DFT results

Crystal; Space group; System; Functional; Remark; Formation enthalpy [eV per atom]; expt.
ordered Sc₀.₅In₀.₅N; Cm; -; optB86b-vdW; doubtful: it includes the strain energy of another functional's geometry; -0.98; -
LiCu₂VS₄; P4̄2m; -; BLYP; -; -0.88; -
FeNbSe₄; Cm; sheet, 1-layer; MACE-MPA-0 (machine-learned potential); doubtful: it includes the strain energy of another functional's geometry; -0.50; -
Ge₇C; P4̄3m; -; WC; doubtful: it includes the strain energy of another functional's geometry; 0.31; -
Mo₃ReS₅Te₂Se; Pm; -; DFT-LDA; doubtful: it includes the strain energy of another functional's geometry; -0.67; -
ordered Ta₀.₅Nb₀.₅N; Pmm2; -; DFT (PBEsol); -; -1.37; -
TiVTe₄; P2/m; sheet, 1-layer; PBE+D3(BJ); -; -0.34; -
rock-salt SnSe; -; -; DFT (PBE); -; -0.44; SnSe (Pnma): formation enthalpy = -94.1 kJ/mol, or -0.488 eV/atom (298 K)
MnPd4Zn; P21/m; -; DFT-LDA; "not the ground state; doubtful: it includes the strain energy of another functional's geometry"; -0.22; -
In₇As₆Sb; I4̄m2; -; r2SCAN meta-GGA; -; -0.36; -
In₃AlGa₂Sb₆; C2; -; PET-OMAD-S (machine-learned potential); -; -0.09; -
Sn2S3Se; R-3m; -; DFT-LDA; -; -0.46; -
InGa2P3; Cm; -; SevenNet-l3i5 (machine-learned potential); -; -0.34; -
ordered Mg₀.₅Cd₀.₅Se; P3m1; -; PET-MAD-S 1.6 (machine-learned potential); -; -1.12; -
Zn3HgS4; P-43m; -; MACE-MPA-0 (machine-learned potential); -; -0.63; -
wurtzite ZnO; P63mc; -; DFT-LDA; -; -1.74; formation enthalpy = -348.28 kJ/mol (298.15 K)
GeSb₂Se₂Te₂; R3m; sheet, 1-layer; DFT (PBEsol); doubtful: it includes the strain energy of another functional's geometry; -0.12; -
ordered Zr₀.₅Ti₀.₅Cl₄; P2; -; PBE+D2; doubtful: it includes the strain energy of another functional's geometry; -1.77; -
ordered Ga₀.₂₅Al₀.₇₅N; Cm; -; PET-OMAD-S (machine-learned potential); -; -1.27; -
In₄Al₂Se₃S₃; Cm; -; PBE+D3; doubtful: it includes the strain energy of another functional's geometry; -0.61; -
ScTaO4; Pc; -; SevenNet-l3i5 (machine-learned potential); -; -3.15; -
ordered Cd₀.₅Zn₀.₅Cl₂; C2/m; -; PBE+D3(BJ); -; -1.17; -
Li₄GeSiS₆; Cm; -; MACE-MPA-0 (machine-learned potential); -; -0.98; -
Ga2GeTe; R3m; -; MACE-MPA-0 (machine-learned potential); -; -0.17; -
GaAl₃Sb₂As₂; Pm; -; DFT (PBEsol); -; -0.23; -
NbWS₂Se₂; P6̄m2; -; r²SCAN+rVV10; doubtful: it includes the strain energy of another functional's geometry; -0.94; -
VW₂Si₆; C2/m; -; r²SCAN+SOC; doubtful: it includes the strain energy of another functional's geometry; -0.33; -
MnCoFe₄O₈; F4̄3m; -; DFT (PBE); -; -1.19; -
SrZrO₃; Pnma; -; DFT (PBE); -; -3.32; formation enthalpy = -422.6 kcal/mol (298 K)
AlIn₂GaAs₄; P4̄2m; -; r²SCAN+D3(BJ); doubtful: it includes the strain energy of another functional's geometry; -0.43; -
SnBiSbTe₄; -; sheet; r2SCAN meta-GGA; doubtful: it includes the strain energy of another functional's geometry; -0.20; -
Ag₂CuSn; Pm; -; MACE-MPA-0 (machine-learned potential); -; 0.04; -